{"compound": "SiO₂ on the (001) surface of Si₀.₇₅Ge₀.₂₅ constrained in plane to the silicon lattice", "system": "Si atom (bonded to 2 O at 1.65 Å, 1 Si at 2.30 Å and 1 Ge at 2.39 Å; 0.6 Å into the amorphous SiO2 from the interface) in a stack", "method": "HSE06 ΔSCF", "remark": "atoms' shifts narrowly missed their lab check; one small model of the interface; the alloy is an ordered stand-in; the frozen core made Si's shifts 12% too large in test molecules; includes this model's interface dipole", "core-level Si 2p binding-energy shift (relative to the mean line inside the Si0.75Ge0.25) [eV]": 1.81}